Calculated properties

Q: What does GGA-PBEsol give for tetragonal SO2 in P4_32_12?
A: The elastic stiffness constant C44 is 2.97 GPa.

Task: estimate the r²SCAN result for L12 NbCo3.
Answer: elastic stiffness constant C44 175.9 GPa, Poisson's ratio (Voigt–Reuss–Hill average) 0.263, polycrystalline longitudinal sound velocity 6.855 km s⁻¹, transverse wave speed c_T in a polycrystalline solid 3.889 km s⁻¹ and elastic Debye temperature θ_D 567.5 K

Q: What does MACE-MPA-0 (machine-learned potential) give for rhombohedral In4PAs3 in R3m?
A: The elastic stiffness constant C44 is 19.23 GPa.

Task: estimate the SevenNet-0 (machine-learned potential) result for K2TiWO6 in P4/mmm.
Answer: elastic stiffness constant C44 85.08 GPa, Poisson's ratio (Voigt–Reuss–Hill average) 0.235, polycrystalline longitudinal sound velocity 7.454 km s⁻¹, transverse wave speed c_T in a polycrystalline solid 4.387 km s⁻¹ and elastic Debye temperature θ_D 621.3 K

Q: What does MACE-MPA-0 (machine-learned potential) give for tetragonal Ba4PbHf5O15 in P4/mmm?
A: The elastic stiffness constant C44 is 86.00 GPa, the Poisson's ratio (Voigt–Reuss–Hill average) is 0.258, the polycrystalline longitudinal sound velocity is 5.827 km s⁻¹, the transverse wave speed c_T in a polycrystalline solid is 3.326 km s⁻¹ and the elastic Debye temperature θ_D is 448.5 K.

Task: estimate the GGA-PBEsol result for trigonal SnSi5 in P3m1.
Answer: elastic stiffness constant C44 43.72 GPa, Poisson's ratio (Voigt–Reuss–Hill average) 0.254, theoretical Vickers hardness (H_v, empirical model) 7.010 GPa, polycrystalline longitudinal sound velocity 6.602 km s⁻¹, transverse wave speed c_T in a polycrystalline solid 3.789 km s⁻¹ and elastic Debye temperature θ_D 446.0 K

Task: estimate the MACE-MPA-0 (machine-learned potential) result for InAlO3 in R32.
Answer: elastic stiffness constant C44 79.92 GPa, Poisson's ratio (Voigt–Reuss–Hill average) 0.299, polycrystalline longitudinal sound velocity 7.198 km s⁻¹, transverse wave speed c_T in a polycrystalline solid 3.855 km s⁻¹ and elastic Debye temperature θ_D 579.1 K

Q: What does MACE-MPA-0+D3(BJ) (machine-learned potential) give for rhombohedral SnSi4C5 in R3m?
A: The elastic stiffness constant C44 is 102.4 GPa.

Q: What does PET-MAD-S 1.6 (machine-learned potential) give for Cu2ClI in P3m1?
A: The elastic stiffness constant C44 is 9.85 GPa.

Q: What does PET-OMat-S (machine-learned potential) give for rhombohedral InB4N4P in R3m?
A: The elastic stiffness constant C44 is 4.96 GPa.

Task: estimate the MACE-MPA-0 (machine-learned potential) result for SnSi3 in P-4m2 (on the lattice of GeSi3).
Answer: elastic stiffness constant C44 24.54 GPa

Q: What does GGA-PBEsol give for trigonal B2NP in P3m1?
A: The elastic stiffness constant C44 is 167.6 GPa.